Simulation summary

According to PBEsol+SOC, Co2Pt2Ni3 in C2/m has a net magnetic moment of 0.9 μB/atom.

At the PBEsol level, ZnNi3 in I4/mmm shows a net magnetic moment of 0.3 μB/atom.

According to r²SCAN, Cr3Fe in Cmcm (under biaxial strain of -2.4% in the (001) plane, other dimensions fixed) (remark: doubtful) has a net magnetic moment of 0.5 μB/atom.

At the HSE06 level, WTi2Se6 in P-31m shows a net magnetic moment of 0.2 μB/atom.

At the r²SCAN level, TiFe4Zn in F-43m ((110) biaxial strain, ε = +1.6%) (remark: doubtful) shows a net magnetic moment of 1.1 μB/atom.

According to WC, NiTa2O6 in P42/mnm has a net magnetic moment of 0.2 μB/atom.

According to HSE06, Ba3HfMn2O9 in P-3m1 (+4.5% shear strain between [0001] and [11-20]) has a net magnetic moment of 0.0 μB/atom.

According to r²SCAN, Mg2VSb3 in Cmc21 (on the lattice of Mg2PSb3) has a net magnetic moment of 0.4 μB/atom.

At the PBEsol level, hexagonal Mn3Sn in P63/mmc (2 GPa) shows a net magnetic moment of 1.2 μB/atom.

At the OFR2 level, Pt2Pd2Ni5 in C2/m shows a net magnetic moment of 0.6 μB/atom.

According to PBEsol, Mo3Co3Cu in R3m (16 GPa) has a net magnetic moment of 0.2 μB/atom.

At the rSCAN level, MnAuIn in I4mm shows a net magnetic moment of 1.3 μB/atom.

At the PBEsol level, La2FeScSe6 in Fm-3m (1 GPa) shows a net magnetic moment of 0.1 μB/atom.

According to PBEsol, Fe2PdAlC in P4/mmm has a net magnetic moment of 0.5 μB/atom.

At the r²SCAN+rVV10 level, TaNbVWTe8 in Cm shows a net magnetic moment of 0.1 μB/atom.

According to PBEsol+U, UNi4In in F-43m has a net magnetic moment of 0.0 μB/atom.

At the r²SCAN+rVV10 level, ordered MnSe0.5Te0.5 in P3m1 (remark: not the ground state) shows a net magnetic moment of 2.5 μB/atom.

At the LDA level, Co4Ru3Al in Cm shows a net magnetic moment of 0.5 μB/atom.

At the HSE06 level, UCu2P2O10 in C2/m ((010) biaxial strain, ε = +3%) shows a net magnetic moment of 0.0 μB/atom.

At the r²SCAN level, Fe3Pd in Pmmn shows a net magnetic moment of 2.3 μB/atom.

At the HSE06 level, CsNaLiNiO2 in I-4m2 shows a net magnetic moment of 0.2 μB/atom.

At the PBE level, Ca3Ni2In7 in Cmmm shows a net magnetic moment of 0.0 μB/atom.

According to LDA (VWN), ErAlSi2 in P-3m1 has a net magnetic moment of 0.6 μB/atom.

At the LDA+SOC level, MgMnCu2N in P4/mmm (remark: not the ground state) shows a net magnetic moment of 0.4 μB/atom.